DFT results

Task: estimate the r2SCAN + a Boltzmann size-effect model result for RuSb (space group #62) ((010)-oriented single crystal, current in the (010) plane at 90° to [100], completely diffuse boundary scattering at the surfaces) (remark: not checked against measurements; its bulk resistivity comes from a calculation that missed its lab check).
Answer: resistivity of a 5 nm wide square wire at 295 K 102 μΩ-cm, resistivity of a 10 nm wide square wire at 295 K 85.9 μΩ-cm and resistivity of a 20 nm wide square wire at 295 K 78.5 μΩ-cm

Task: estimate the PBEsol + a Boltzmann size-effect model result for B19 MoRh ((110) surface orientation, [001] transport direction, no grain boundaries, purely diffuse surface scattering) (remark: not checked against measurements; its bulk resistivity comes from a calculation that missed its lab check; the lattice has imaginary phonons at 295 K in one or more functionals).
Answer: resistivity of a 5 nm wide square wire at 295 K 25.5 μΩ-cm, resistivity of a 10 nm wide square wire at 295 K 18.0 μΩ-cm and resistivity of a 20 nm wide square wire at 295 K 14.4 μΩ-cm

Task: estimate the r2SCAN + a Boltzmann size-effect model result for ScNi2Si2 (space group #139) ((100)-oriented single crystal, current in the (100) plane at 90° to [010], completely diffuse boundary scattering at the surfaces) (remark: not checked against measurements; its bulk resistivity comes from a calculation that missed its lab check).
Answer: resistivity of a 5 nm wide square wire at 295 K 21.5 μΩ-cm, resistivity of a 10 nm wide square wire at 295 K 16.2 μΩ-cm and resistivity of a 20 nm wide square wire at 295 K 13.4 μΩ-cm

Q: What does r2SCAN + a Boltzmann size-effect model give for beta1-PdZn (single-crystalline, specularity parameter p = 0, average over crystal orientations) (remark: not checked against measurements; its bulk resistivity comes from a calculation that missed its lab check)?
A: The resistivity of a 5 nm wide square wire at 295 K is 28.7 μΩ-cm, the resistivity of a 10 nm wide square wire at 295 K is 16.5 μΩ-cm, the resistivity of a 20 nm wide square wire at 295 K is 10.2 μΩ-cm and the resistivity of a 50 nm wide square wire at 295 K is 6.45 μΩ-cm.

Task: estimate the r2SCAN + a Boltzmann size-effect model result for alpha-Ca ((110)-oriented single crystal, current in the (110) plane at 90° to [1-10], completely diffuse boundary scattering at the surfaces) (remark: not checked against measurements).
Answer: resistivity of a 5 nm wide square wire at 295 K 39.3 μΩ-cm, resistivity of a 10 nm wide square wire at 295 K 22.4 μΩ-cm and resistivity of a 20 nm wide square wire at 295 K 13.9 μΩ-cm

Task: estimate the r2SCAN + a Boltzmann size-effect model result for Cu2As (space group #129) ((110)-oriented single crystal, current in the (110) plane at 90° to [1-10], completely diffuse boundary scattering at the surfaces) (remark: not checked against measurements; its bulk resistivity comes from a calculation that missed its lab check).
Answer: resistivity of a 5 nm wide square wire at 295 K 49.5 μΩ-cm, resistivity of a 10 nm wide square wire at 295 K 32.7 μΩ-cm and resistivity of a 20 nm wide square wire at 295 K 24.5 μΩ-cm

Q: What does r2SCAN + a Boltzmann size-effect model give for Li2IrIn (space group #216) ((001) surface orientation, [110] transport direction, no grain boundaries, purely diffuse surface scattering) (remark: not checked against measurements; its bulk resistivity comes from a calculation that missed its lab check)?
A: The resistivity of a 5 nm wide square wire at 295 K is 28.3 μΩ-cm, the resistivity of a 10 nm wide square wire at 295 K is 18.2 μΩ-cm and the resistivity of a 20 nm wide square wire at 295 K is 12.8 μΩ-cm.

Task: estimate the r2SCAN + a Boltzmann size-effect model result for L12 TaIr3 (space group #221) ((110) surface orientation, [001] transport direction, no grain boundaries, purely diffuse surface scattering) (remark: not checked against measurements; its bulk resistivity comes from a calculation that missed its lab check).
Answer: resistivity of a 5 nm wide square wire at 295 K 33.5 μΩ-cm, resistivity of a 10 nm wide square wire at 295 K 21.1 μΩ-cm and resistivity of a 20 nm wide square wire at 295 K 14.5 μΩ-cm

Task: estimate the r2SCAN + a Boltzmann size-effect model result for ZrCo2Si2 (space group #139) ((101) surface orientation, [010] transport direction, no grain boundaries, purely diffuse surface scattering) (remark: not checked against measurements; its bulk resistivity comes from a calculation that missed its lab check).
Answer: resistivity of a 5 nm wide square wire at 295 K 52.6 μΩ-cm, resistivity of a 10 nm wide square wire at 295 K 35.5 μΩ-cm and resistivity of a 20 nm wide square wire at 295 K 26.2 μΩ-cm

Task: estimate the r2SCAN + a Boltzmann size-effect model result for LaNi2Si (space group #166) (single-crystalline, specularity parameter p = 0, average over crystal orientations) (remark: not checked against measurements; its bulk resistivity comes from a calculation that missed its lab check).
Answer: resistivity of a 5 nm wide square wire at 295 K 55.9 μΩ-cm, resistivity of a 10 nm wide square wire at 295 K 39.3 μΩ-cm, resistivity of a 20 nm wide square wire at 295 K 31.0 μΩ-cm and resistivity of a 50 nm wide square wire at 295 K 26.3 μΩ-cm

Task: estimate the r2SCAN + a Boltzmann size-effect model result for Pt2CdZn (space group #123) ((111)-oriented single crystal, current in the (111) plane at 90° to [1-10], completely diffuse boundary scattering at the surfaces) (remark: not checked against measurements; its bulk resistivity comes from a calculation that missed its lab check).
Answer: resistivity of a 5 nm wide square wire at 295 K 21.3 μΩ-cm, resistivity of a 10 nm wide square wire at 295 K 12.1 μΩ-cm and resistivity of a 20 nm wide square wire at 295 K 7.45 μΩ-cm

Task: estimate the r2SCAN + a Boltzmann size-effect model result for D023 Al3Zr (upper face (110), I parallel to the (110) plane and ⊥ [1-10], single grain, diffuse surfaces (p = 0), ZrAl3-type (D0_23)) (remark: not checked against measurements; its bulk resistivity comes from a calculation that missed its lab check).
Answer: resistivity of a 5 nm wide square wire at 295 K 91.8 μΩ-cm, resistivity of a 10 nm wide square wire at 295 K 54.5 μΩ-cm and resistivity of a 20 nm wide square wire at 295 K 35.1 μΩ-cm